{"formula": "ZnO (zinc oxide)", "case": "Zn-site Rh, charge +2, spin 1/2, about Cs symmetry, nucleus: Zn with 4 O at 1.92 to 2.09 Å, 3.0 Å from the atom with the most spin, mean of 2 alike", "xc": "DD-PBE0 on HSE06 geometries", "remark": "the isotropic part lacks core polarization", "a_iso(⁶⁷Zn) [MHz]": -2.04, "b(⁶⁷Zn) (hyperfine convention A∥ = a + 2b) [MHz]": 0.14}
{"formula": "InGaZnO4", "sg": "P2/m", "case": "W on In's site, Ga and Zn ordered in rows, charge +2, spin 1/2, on the In site with 6 O at a mean 2.19 Å, about Ci symmetry, nucleus: Zn with 4 O at 1.96 to 2.06 Å, 3.58 Å from the atom with the most spin, mean of 2 alike", "xc": "DD-PBE0 on HSE06 geometries", "remark": "sensitive to the k-mesh; the isotropic part lacks core polarization", "a_iso(⁶⁷Zn) [MHz]": 4.36, "b(⁶⁷Zn) (hyperfine convention A∥ = a + 2b) [MHz]": 0.29}
{"formula": "α-Al2O3", "sg": "R-3c", "case": "C on Al's site next to Zn on Al's site, charge +2, spin 1, about C1 symmetry, nucleus: Zn with 5 O at 1.92 to 2.12 Å, part of the defect, 1.96 Å from the atom with the most spin", "xc": "PBEsol on HSE06 geometries", "remark": "the isotropic part lacks core polarization", "a_iso(⁶⁷Zn) [MHz]": -10.0, "b(⁶⁷Zn) (hyperfine convention A∥ = a + 2b) [MHz]": 4.03}